DFT results

According to r2SCAN+rVV10, triclinic In1 O4 Zn2 [No. 2] has a largest local moment of 0.56 μB, a saturation magnetization of 0.00 T and an energy change from FM to the most stable non-FM ordering of -5 meV per magnetic atom.

At the r²SCAN level, Fe5Ga [Cmmm] shows a largest local moment of 2.82 μB, a saturation magnetization of 2.11 T, an abs((N_↑ − N_↓)/(N_↑ + N_↓)) at EF of 34 % and an energy change from FM to the most stable non-FM ordering of 82 meV per magnetic atom.

At the r2SCAN+U level, triclinic La1 Mn1 O4 Rh1 [No. 2] (remark: the magnetic order is undecided) shows a largest local moment of 4.18 μB, a saturation magnetization of 0.32 T, an abs((N_↑ − N_↓)/(N_↑ + N_↓)) at EF of 16 % and an energy change from FM to the most stable non-FM ordering of -3 meV per magnetic atom.

At the r²SCAN level, cubic Al1 Au1 Mn2 [No. 216] shows a largest local moment of 3.88 μB, a saturation magnetization of 0.00 T, an abs((N_↑ − N_↓)/(N_↑ + N_↓)) at EF of 3 % and an energy change from FM to the most stable non-FM ordering of -270 meV per magnetic atom.